| compound | case | theory | remark | result |
|---|---|---|---|---|
| interstitial O near the SiO₂/Si(110) interface | 0.3 Å deep in the Si from interface 1, bonds to 3 Si at charge +2 vs. 2 Si at charge 0 | HSE06 | one site in one model; its depth differs with its charge | net spin magnetic moment in charge state +2 0.00 μ_B; minimum bond length at the O atom (O–Si bond), charge state +2 1.685 Å; IAO atomic charge of O for the defect in charge state +2 -0.81 e |
| lone Si atom on a substrate-free monolayer of hexagonal BN with one vacant N site | the relaxed defect's two sides differ, and one is called the upper, where it lands from below | rev-vdW-DF2 on r2SCAN+rVV10 geometries | - | total spin magnetic moment 1 μ_B |
| near-interface V_O at the 4H-SiC(11-20)/SiO₂ interface | 4.9 Å deep in the a-SiO₂ layer measured from interface 1, bonded to 2 Si | HSE06 | one site in one model | net spin magnetic moment in charge state 0 0.00 μ_B; shortest Si-Si distance across the vacancy in charge state 0 2.46 Å |
| a Si dangling bond (backed by three N) with added Cl near the interface of SiO2 on Si3N4 | 2.0 Å into the amorphous Si3N4 from interface 1 | HSE06 | one site in one model | net spin magnetic moment in charge state 0 0.00 μ_B; minimum bond length at the Cl atom (Cl–Si bond), charge state 0 2.041 Å; IAO atomic charge of Cl for the defect in charge state 0 -0.26 e |
| O vacancy near the interface of orthorhombic Hf₀.₅Zr₀.₅O₂(100) on amorphous SiO₂ | depth 5.9 Å into o-Hf₀.₅Zr₀.₅O₂ measured from interface 1, 1 Hf + 2 Zr coordination | HSE06 | one site in one model | net spin magnetic moment in charge state +2 0.00 μ_B; shortest Hf–Zr separation across the vacancy, charge state +2 3.83 Å |
| defect complex of an oxygen vacancy and an added nitrogen atom near the a-Al₂O₃/a-InGaZnO₄ heterointerface | distance from interface 1 into the amorphous Al₂O₃: 1.2 Å | HSE06 | one site in one model | net spin magnetic moment in charge state 0 1 μ_B; minimum bond length at the N atom (N–Al bond), charge state 0 1.858 Å; IAO atomic charge of N for the defect in charge state 0 -0.69 e; Hirshfeld spin moment of the N atom carrying the most spin, charge state 0 0.79 μ_B |
| defect complex of an oxygen vacancy and an added sulfur atom near the a-Al₂O₃/a-In₃GaZn₂O₈ heterointerface | distance from interface 1 into the amorphous In₃GaZn₂O₈: 0.4 Å | HSE06 | one site in one model; the passivant doesn't stay bonded at the defect | net spin magnetic moment in charge state +3 1 μ_B; minimum bond length at the S atom (S–O bond), charge state +3 1.622 Å; IAO atomic charge of S for the defect in charge state +3 0.40 e; Hirshfeld spin moment of the S atom carrying the most spin, charge state +3 0.65 μ_B |
| an O vacancy with added 2 F near the interface of amorphous SiO2 on amorphous InGaZnO4 | 2.2 Å into the amorphous InGaZnO4 from interface 2 | HSE06 | one site in one model | net spin magnetic moment in charge state 0 0.00 μ_B |
| Mo-site Bi in free-standing 2H-MoS₂ single layer | - | HSE06 | the spin is unsure; such sites, shapes and spins missed their lab check | N_↑ − N_↓ (q = +1) 2 μ_B |
| interstitial hydrogen near the interface of a HfO₂/SiO₂ stack on Si₀.₇₅Ge₀.₂₅(001) strained to the Si lattice | Si₀.₇₅Ge₀.₂₅ side of interface 4 with SiO₂ (lower Si₀.₇₅Ge₀.₂₅(001) face), distance 6.6 Å, bonded neighbors 2 Si for charge +1 and 1 Si for charge -1 | HSE06 | one site in one model | net spin magnetic moment in charge state -1 0.00 μ_B; minimum bond length at the H atom (H–Si bond), charge state -1 1.65 Å; IAO atomic charge of H for the defect in charge state -1 -0.23 e |
| Nb_Hf in free-standing monolayer 1T-HfS₂ | - | HSE06 | such sites, shapes and spins missed their lab check | N_↑ − N_↓ (q = +1) 0.0 μ_B; minimum Nb–S distance for defect charge +1 2.42 Å; Bader net charge on niobium in charge state +1 2.17 e; N_↑ − N_↓ (q = 0) 1 μ_B; minimum Nb–S distance for defect charge 0 2.46 Å; Bader net charge on niobium in charge state 0 1.96 e |
| Si dangling bond (backed by two N and one O) with P in place of the Si near the interface of Si4O5N2 on Si(001) | distance from interface 1 into the amorphous Si₄O₅N₂: 4.1 Å | HSE06 | one site in one model | net spin magnetic moment in charge state 0 0.00 μ_B; minimum bond length at the P atom (P–O bond), charge state 0 1.632 Å; IAO atomic charge of P for the defect in charge state 0 1.10 e |
| near-interfacial V_O in an amorphous HfO₂/InGa₃Zn₂O₈ bilayer, both layers amorphous | layer: amorphous HfO₂, distance from interface 2: 0.9 Å, bonded atoms: 2 Hf + 1 Zn | HSE06 | one site in one model | net spin magnetic moment in charge state +1 1 μ_B; shortest Zn–Hf separation across the vacancy, charge state +1 3.24 Å; Hirshfeld spin moment of the Zn atom carrying the most spin, charge state +1 0.33 μ_B |
| N vacancy near the Si₃N₄/polar-Al₀.₂₅Ga₀.₇₅N interfaces | N-face (000-1) Al₀.₂₅Ga₀.₇₅N/a-Si₃N₄ interface 2, site 1.4 Å into the Si₃N₄, bonded to 3 Si | HSE06 | one site in one model | net spin magnetic moment in charge state 0 1 μ_B; shortest Si-Si distance across the vacancy in charge state 0 2.38 Å; Hirshfeld spin moment of the Si atom carrying the most spin, charge state 0 0.46 μ_B |
| an O vacancy near the interface of amorphous Al2O3 on amorphous InGaZn4O7 | 5.0 Å into the amorphous InGaZn4O7 from interface 2, at a site bonded to 1 Ga + 3 In + 1 Zn | HSE06 | one site in one model | net spin magnetic moment in charge state 0 0.00 μ_B; shortest Ga–In separation across the vacancy, charge state 0 3.04 Å |
| V_O + Cl near the interface of a-Al₂O₃ on bixbyite In₂O₃(001) | distance to interface 1: 4.7 Å, bixbyite In₂O₃ side | HSE06 | one site in one model | net spin magnetic moment in charge state +1 0.00 μ_B; minimum bond length at the Cl atom (Cl–In bond), charge state +1 2.428 Å; IAO atomic charge of Cl for the defect in charge state +1 -0.06 e |
| interstitial H near SiO₂ on Si-strained Si₀.₇₅Ge₀.₂₅(110) | d = 8.5 Å from interface 2 into Si₀.₇₅Ge₀.₂₅, q = +1: 2 Si neighbours, q = -1: 1 Si neighbours | HSE06 | one site in one model | net spin magnetic moment in charge state -1 0.00 μ_B; minimum bond length at the H atom (H–Si bond), charge state -1 1.649 Å; IAO atomic charge of H for the defect in charge state -1 -0.23 e |
| defect complex of an indium vacancy and an added hydrogen atom near the a-HfO₂/a-In₃GaZn₂O₈ heterointerface | distance from interface 1 into the amorphous In₃GaZn₂O₈: 3.2 Å | HSE06 | one site in one model | net spin magnetic moment in charge state -2 0.00 μ_B; minimum bond length at the H atom (H–O bond), charge state -2 0.967 Å; IAO atomic charge of H for the defect in charge state -2 0.39 e |
| V_N near the Al₀.₂₅Ga₀.₇₅N/GaN(0001) interface, with the Al₀.₂₅Ga₀.₇₅N pseudomorphic | 3.6 Å into GaN from interface 2, N-face GaN (000-1) / Al₀.₂₅Ga₀.₇₅N, 4-fold Ga coordination | HSE06 | one site in one model | net spin magnetic moment in charge state +1 0.00 μ_B; shortest Ga-Ga distance across the vacancy in charge state +1 3.20 Å |
| O vacancy near the interface of Hf₀.₅Zr₀.₅O₂/SiO₂ on Si(001) | 2.3 Å into the amorphous SiO2 from interface 3, the second interface of SiO2 with Hf0.5Zr0.5O2, at a site bonded to 2 Si | HSE06 | one site in one model | net spin magnetic moment in charge state +1 1 μ_B; shortest Si-Si distance across the vacancy in charge state +1 5.12 Å; Hirshfeld spin moment of the Si atom carrying the most spin, charge state +1 0.69 μ_B |
| single oxygen vacancy flanked by 2 N that substitute for 2 O, near the interface of amorphous HfO₂ on amorphous In₂O₃ | distance from interface 1 into the amorphous In₂O₃: 2.4 Å | HSE06 | one site in one model | net spin magnetic moment in charge state 0 0.00 μ_B |
| an O vacancy near the interface of amorphous HfO2 on amorphous InGaZn4O7 | 2.0 Å into the amorphous InGaZn4O7 from interface 2, at a site bonded to 1 Ga + 1 In + 2 Zn | HSE06 | one site in one model; the defect moves or rebonds away from this site | net spin magnetic moment in charge state +2 0.00 μ_B; shortest Ga–Zn separation across the vacancy, charge state +2 3.08 Å |
| free-standing 2H-WS₂ monolayer with an Mn interstitial inside the layer | - | HSE06 | the same atoms are lower as another defect; such sites, shapes and spins missed their lab check | N_↑ − N_↓ (q = +1) 2 μ_B; minimum Mn–W distance for defect charge +1 2.24 Å; Bader net charge on manganese in charge state +1 0.66 e; minimum Mn–S distance for defect charge 0 2.23 Å; Bader net charge on manganese in charge state 0 0.85 e; minimum Mn–S distance for defect charge -1 2.23 Å |
| Ga replacing one Ge atom in isolated 1L puckered GeSe | - | HSE06 | such sites, shapes and spins missed their lab check | N_↑ − N_↓ (q = +1) 0.0 μ_B; minimum Ga–Se distance for defect charge +1 2.34 Å; Bader net charge on gallium in charge state +1 1.06 e; N_↑ − N_↓ (q = 0) 1 μ_B; minimum Ga–Se distance for defect charge 0 2.49 Å; Bader net charge on gallium in charge state 0 0.79 e |